Simulation summary

Within r2SCAN meta-GGA, the SnSi2CGe2 (010) surface (space group Cm, no. 8) (7.4 Å thick film) is found to have a calculated energy band gap of 0.40 eV. Within r2SCAN meta-GGA, the Sn3PtTe8 (10-10) surface (space group P-3m1, no. 164) (7.4 Å thick film) is found to have a WF of 4.95 eV. the NiPdGe2 (100) surface (space group Pmn2_1, no. 31) (7.1 Å thick film) was studied in DFT (PBE), where its density of states within about 0.2 eV of the Fermi energy equals 0.445 states/eV per atom. AlBN2 (space group Amm2, no. 38) was studied in r²SCAN+rVV10, where its volume per atom equals 10.5 Å3/atom. Within DFT-LDA, the point defect Se_{Br} in CdI2-type MgBr2 (-0.5% biaxial strain in the (0001) plane, 1/18 doping) (remark: doubtful: it includes the strain energy of another functional's geometry) is found to have an energy of substitution of 2.99 eV. Al6N3As2P (space group P31m, no. 157) was studied in DFT (PBEsol), where its heat of formation equals -0.56 eV per atom. Mg4I3Br5 (space group Cm, no. 8) was studied in PET-OMAD-S+D3(BJ) (machine-learned potential), where its bulk modulus equals 23 GPa. the CaCoNiAs2 (100) surface (space group I-4m2, no. 119) (8.0 Å thick film) was studied in DFT (PBEsol), where its surface energy γ equals 1.13 J m⁻².